PdAu (space group Imma) | MACE-MPA-0 (machine-learned potential) | volume 16.7 Å³/atom
Hf2W2N3 (space group Imm2) | r2SCAN | lattice constant a 4.375 Å | lattice constant b 4.403 Å | lattice constant c 8.682 Å | density 15.23 g/cm³ | mean distance to the nearest neighbour 2.172 Å | shortest distance from W to its first shell of neighbours 2.141 Å